GGA-PBEsol gives Ga5PAs4 in I-4m2 (remark: doubtful) an ε_s of 15.2.
GGA-PBEsol gives SrTa2O6 in C2/m (+2.4% shear strain between [100] and [010]) an ε_s of 13.0. Experiment gives unstrained SrTa2O6 (phase not stated) a static permittivity of 110.
GGA-PBEsol predicts that Cd2Mg3ZnO6 in P1, No. 1 (remark: doubtful) has an ε_s of 8.3.
GGA-PBEsol gives ordered Na0.5Li0.5AlSe2 in I-4, No. 82 an ε_s of 7.8.